crystal	space group	method	cell volume per atom [A^3/atom]
CsTe$_4$Se$_2$	P1	r²SCAN+rVV10	37.5